Calculated properties

formula, symmetry, theory, result
monoclinic CsCeGeS4, P21/m, r2SCAN+rVV10, V/N 28.1 Å³ per atom
monoclinic barium calcium manganese chloride BaCa2MnCl8, P2/m, r2SCAN+U+rVV10, E_hull 68 meV atom⁻¹; mass density 2.74 g/cm^3